Calculated properties

An O atom (neighbours Ga at 1.90 Å (which has 5 O), Zn at 1.91 Å (5 O), Zn at 1.92 Å (4 O)) in amorphous In-Ga-Zn oxide (In:Ga:Zn = 2:1:3) (defect-free, quenched sample 2, 1 eV broadening, energy scale calibrated to ZnO's measured peak) was studied in r2SCAN with half a core hole (remark: not checked against measurements; a learned potential made the glass), where its peak cross-section of the O K-edge absorption (1st of 2 peaks) equals 0.85 Mb and its peak cross-section of the O K-edge absorption (2nd of 2 peaks) equals 1.00 Mb. Within r2SCAN with a full core hole, an O atom (of a hydroxyl; neighbours Ga at 1.89 Å (which has 4 O), Ga at 1.97 Å (5 O); H at 0.984 Å; 0.98 Å from the defect) at interstitial H (charge +1; as a hydroxyl; nearest metals Ga at 2.3 Å, Ga at 2.4 Å, In at 2.8 Å, Ga at 2.9 Å and In at 3.0 Å) in non-crystalline In–Ga–Zn oxide with [In]:[Ga]:[Zn] = 1:2:1 (convolved with a 1 eV broadening function, energies calibrated on the observed peak of ZnO) (remark: not checked against measurements; a learned potential made the glass; includes a lasting rearrangement of the glass) is found to have a peak cross-section of the O K-edge absorption (1st of 2 peaks) of 1.79 Mb and a peak cross-section of the O K-edge absorption (2nd of 2 peaks) of 0.53 Mb. An O atom (of a hydroxyl; neighbours Ga at 1.93 Å (which has 4 O), Zn at 2.06 Å (4 O), In at 2.31 Å (6 O); H at 0.982 Å; 0.98 Å from the defect) at interstitial H (charge +1; as a hydroxyl; nearest metals Ga at 2.4 Å, Zn at 2.5 Å, Ga at 2.7 Å, Zn at 2.8 Å and In at 2.9 Å) in non-crystalline In–Ga–Zn oxide with [In]:[Ga]:[Zn] = 1:1:2 (convolved with a 1 eV broadening function, energies calibrated on the observed peak of ZnO) was studied in LAK with a full core hole on r2SCAN geometries (remark: not checked against measurements; a learned potential made the glass), where its peak cross-section of the O K-edge absorption (1st of 2 peaks) equals 1.61 Mb and its peak cross-section of the O K-edge absorption (2nd of 2 peaks) equals 1.01 Mb. An O atom (neighbours Ga at 1.81 Å (which has 4 O), Zn at 1.95 Å (5 O), In at 2.14 Å (5 O)) in a-InGaZnO4 model prepared by cooling at 270 K/ps (quenched sample no. 6, free of defects, convolved with a 1 eV broadening function, energies calibrated on the observed peak of ZnO) was studied in r2SCAN with a full core hole (remark: not checked against measurements; a learned potential made the glass), where its peak cross-section of the O K-edge absorption (1st of 2 peaks) equals 0.79 Mb and its peak cross-section of the O K-edge absorption (2nd of 2 peaks) equals 0.82 Mb. Within r2SCAN with half a core hole, an O atom (neighbours Zn at 1.92 Å (which has 4 O), Zn at 2.06 Å (4 O), In at 2.13 Å (5 O), In at 2.37 Å (6 O); 2.03 Å from the defect) at an O vacancy (charge +2; the missing O was bonded to 1 In and 3 Zn; nearest metals Zn at 2.2 Å, In at 2.2 Å, Zn at 2.3 Å, Zn at 2.3 Å and In at 2.8 Å) in non-crystalline In–Ga–Zn oxide with [In]:[Ga]:[Zn] = 5:1:3 (convolved with a 1 eV broadening function, energies calibrated on the observed peak of ZnO) (remark: not checked against measurements; a learned potential made the glass) is found to have a peak cross-section of the O K-edge absorption (1st of 4 peaks) of 1.15 Mb, a peak cross-section of the O K-edge absorption (2nd of 4 peaks) of 1.07 Mb, a peak cross-section of the O K-edge absorption (3rd of 4 peaks) of 0.67 Mb and a peak cross-section of the O K-edge absorption (4th of 4 peaks) of 0.43 Mb. Within LAK with a full core hole on r2SCAN geometries, an O atom (neighbours Zn at 1.96 Å (which has 4 O), In at 2.11 Å (5 O), In at 2.23 Å (6 O), In at 2.46 Å (5 O); 2.14 Å from the defect) at an O vacancy (charge +2; the missing O was bonded to 2 In and 1 Ga; nearest metals In at 1.7 Å, Ga at 2.1 Å, In at 2.5 Å, Ga at 2.8 Å and Zn at 3.0 Å) in amorphous In-Ga-Zn oxide (In:Ga:Zn = 2:3:1) (1 eV broadening, energy scale calibrated to ZnO's measured peak) (remark: not checked against measurements; a learned potential made the glass; includes a lasting rearrangement of the glass) is found to have a peak cross-section of the O K-edge absorption (1st of 2 peaks) of 1.20 Mb and a peak cross-section of the O K-edge absorption (2nd of 2 peaks) of 0.74 Mb. An O atom (neighbours In at 2.11 Å (which has 6 O), In at 2.16 Å (6 O), Zn at 2.27 Å (5 O), In at 2.32 Å (6 O)) in non-crystalline In–Ga–Zn oxide with [In]:[Ga]:[Zn] = 3:2:1 (quenched sample no. 3, free of defects, convolved with a 1 eV broadening function, energies calibrated on the observed peak of ZnO) was studied in LAK with a full core hole on r2SCAN geometries (remark: not checked against measurements; a learned potential made the glass), where its peak cross-section of the O K-edge absorption (1st of 2 peaks) equals 1.08 Mb and its peak cross-section of the O K-edge absorption (2nd of 2 peaks) equals 0.76 Mb. An O atom (of a hydroxyl; neighbours Ga at 2.08 Å (which has 5 O), In at 2.18 Å (5 O), In at 2.38 Å (6 O); H at 0.989 Å; 0.99 Å from the defect) at interstitial H (charge +1; as a hydroxyl; nearest metals Ga at 2.4 Å, Zn at 2.5 Å, In at 2.6 Å, In at 2.8 Å and Zn at 3.4 Å) in non-crystalline In–Ga–Zn oxide with [In]:[Ga]:[Zn] = 1:4:1 (convolved with a 1 eV broadening function, energies calibrated on the observed peak of ZnO) was studied in r2SCAN with a full core hole (remark: not checked against measurements; a learned potential made the glass), where its peak cross-section of the O K-edge absorption (1st of 3 peaks) equals 1.31 Mb, its peak cross-section of the O K-edge absorption (2nd of 3 peaks) equals 1.09 Mb and its peak cross-section of the O K-edge absorption (3rd of 3 peaks) equals 1.05 Mb. An O atom (neighbours Ga at 1.88 Å (which has 4 O), Ga at 2.09 Å (5 O), In at 2.15 Å (5 O)) in amorphous In-Ga-Zn oxide (In:Ga:Zn = 3:1:1) (defect-free, quenched sample 6, 1 eV broadening, energy scale calibrated to ZnO's measured peak) was studied in r2SCAN with a full core hole (remark: not checked against measurements; a learned potential made the glass), where its peak cross-section of the O K-edge absorption (1st of 3 peaks) equals 1.14 Mb, its peak cross-section of the O K-edge absorption (2nd of 3 peaks) equals 0.86 Mb and its peak cross-section of the O K-edge absorption (3rd of 3 peaks) equals 0.43 Mb. Within r2SCAN with half a core hole, an O atom (neighbours Ga at 1.83 Å (which has 4 O), In at 2.10 Å (6 O), In at 2.21 Å (6 O)) in amorphous In-Ga-Zn oxide (In:Ga:Zn = 2:1:1) (defect-free, quenched sample 5, 1 eV broadening, energy scale calibrated to ZnO's measured peak) (remark: not checked against measurements; a learned potential made the glass) is found to have a peak cross-section of the O K-edge absorption (1st of 2 peaks) of 1.39 Mb and a peak cross-section of the O K-edge absorption (2nd of 2 peaks) of 0.83 Mb. Within r2SCAN with a full core hole, an O atom (neighbours Zn at 1.99 Å (which has 4 O), Zn at 2.09 Å (4 O), In at 2.10 Å (5 O), In at 2.25 Å (6 O); 1.68 Å from the defect) at an O vacancy (charge +2; the missing O was bonded to 2 In and 2 Zn; nearest metals Zn at 1.9 Å, In at 1.9 Å, Zn at 2.0 Å, In at 2.5 Å and Zn at 3.0 Å) in amorphous oxide of In and Zn in the atomic ratio 1:2 (convolved with a 1 eV broadening function, energies calibrated on the observed peak of ZnO) (remark: not checked against measurements; a learned potential made the glass) is found to have a peak cross-section of the O K-edge absorption (1st of 5 peaks) of 0.90 Mb, a peak cross-section of the O K-edge absorption (2nd of 5 peaks) of 0.88 Mb, a peak cross-section of the O K-edge absorption (3rd of 5 peaks) of 0.70 Mb, a peak cross-section of the O K-edge absorption (4th of 5 peaks) of 0.50 Mb and a peak cross-section of the O K-edge absorption (5th of 5 peaks) of 0.45 Mb. An O atom (neighbours Ga at 1.86 Å (which has 4 O), Ga at 1.89 Å (4 O), Ga at 1.89 Å (4 O)) in amorphous oxide of Ga and Zn in the atomic ratio 1:1 (quenched sample no. 6, free of defects, convolved with a 1 eV broadening function, energies calibrated on the observed peak of ZnO) was studied in LAK with a full core hole on r2SCAN geometries (remark: not checked against measurements; a learned potential made the glass), where its peak cross-section of the O K-edge absorption (1st of 2 peaks) equals 1.15 Mb and its peak cross-section of the O K-edge absorption (2nd of 2 peaks) equals 1.00 Mb. An O atom (neighbours Ga at 1.90 Å (which has 4 O), Ga at 1.90 Å (4 O), Ga at 1.95 Å (4 O); 2.37 Å from the defect) at an O vacancy (charge +2; the missing O was bonded to 2 Ga and 2 Zn; nearest metals Ga at 2.2 Å, Zn at 2.4 Å, Ga at 2.4 Å, Zn at 2.7 Å and Zn at 2.8 Å) in amorphous oxide of Ga and Zn in the atomic ratio 2:1 (convolved with a 1 eV broadening function, energies calibrated on the observed peak of ZnO) was studied in r2SCAN with half a core hole (remark: not checked against measurements; a learned potential made the glass), where its peak cross-section of the O K-edge absorption (1st of 2 peaks) equals 1.22 Mb and its peak cross-section of the O K-edge absorption (2nd of 2 peaks) equals 0.88 Mb. An O atom (neighbours Ga at 1.85 Å (which has 4 O), Zn at 1.92 Å (5 O), In at 2.17 Å (6 O)) in non-crystalline In–Ga–Zn oxide with [In]:[Ga]:[Zn] = 4:1:1 (quenched sample no. 6, free of defects, convolved with a 1 eV broadening function, energies calibrated on the observed peak of ZnO) was studied in r2SCAN with a full core hole (remark: not checked against measurements; a learned potential made the glass), where its peak cross-section of the O K-edge absorption (1st of 3 peaks) equals 1.23 Mb, its peak cross-section of the O K-edge absorption (2nd of 3 peaks) equals 0.78 Mb and its peak cross-section of the O K-edge absorption (3rd of 3 peaks) equals 0.39 Mb. An O atom (neighbours Zn at 1.90 Å (which has 5 O), In at 2.09 Å (5 O), In at 2.13 Å (6 O), In at 2.25 Å (6 O)) in amorphous oxide of In and Zn in the atomic ratio 2:1 (quenched sample no. 6, free of defects, convolved with a 1 eV broadening function, energies calibrated on the observed peak of ZnO) was studied in LAK with a full core hole on r2SCAN geometries (remark: not checked against measurements; a learned potential made the glass), where its peak cross-section of the O K-edge absorption (1st of 2 peaks) equals 0.89 Mb and its peak cross-section of the O K-edge absorption (2nd of 2 peaks) equals 0.91 Mb. An O atom (neighbours Ga at 1.89 Å (which has 4 O), Ga at 1.91 Å (5 O), Ga at 2.05 Å (5 O); 2.55 Å from the defect) at an O vacancy (charge +2; the missing O was bonded to 3 Ga and 1 Zn; nearest metals Ga at 1.9 Å, Ga at 2.3 Å, Zn at 2.5 Å, Ga at 2.8 Å and Ga at 3.0 Å) in amorphous oxide of Ga and Zn in the atomic ratio 5:1 (convolved with a 1 eV broadening function, energies calibrated on the observed peak of ZnO) was studied in LAK with a full core hole on r2SCAN geometries (remark: not checked against measurements; a learned potential made the glass; includes a lasting rearrangement of the glass), where its peak cross-section of the O K-edge absorption (1st of 3 peaks) equals 1.62 Mb, its peak cross-section of the O K-edge absorption (2nd of 3 peaks) equals 0.80 Mb and its peak cross-section of the O K-edge absorption (3rd of 3 peaks) equals 0.51 Mb.